Calculated properties

crystal, space group, method, result
AgCa2Si3, No. 70, DFT (r2SCAN), stiffness coefficient c44 33.1 GPa; stiffness coefficient c55 33.9 GPa; stiffness coefficient c66 69.1 GPa
Fe3P, I-4, DFT (r2SCAN), ρλ product along the least favorable axis 33.3 ×10⁻¹⁶ Ω m²; spin polarization of the current 65 %
AsNTi2, No. 160, DFT (r2SCAN), 2p orbital population per N atom (occupied states) 4.1; mean energy of the filled nitrogen 2p states measured from the Fermi level -5.43 eV
Cs2Pu3S6, No. 12, r2SCAN+rVV10, formation energy relative to the convex hull 0.0 meV atom⁻¹; E_coh 4.76 eV/atom; density ρ 5.61 g cm⁻³; DFT+SOC formation energy -1.926 eV/atom
NpRbTe3Zn, No. 63, r2SCAN+rVV10, magnetization 0.22 T
C18H20Ag2N4O6S2, No. 2, r2SCAN+rVV10, mean atomic volume 10 A^3/atom
NaCeVO5, C2/c, r2SCAN + SOC, magnitude of the valence-band spin splitting 0.00 meV; linear-in-k valence-band spin-splitting parameter 0.00 eV Å; energy separation of the spin-split conduction bands 0.00 meV; spin-splitting coefficient α for conduction electrons 0.00 eV Å
As2GaNi5, No. 71, DFT (r2SCAN), 4s orbital population per As atom (occupied states) 1.7; mean energy of the filled arsenic 4s states measured from the Fermi level -12.18 eV; 4p orbital population per As atom (occupied states) 3.6; mean energy of the filled arsenic 4p states measured from the Fermi level -4.87 eV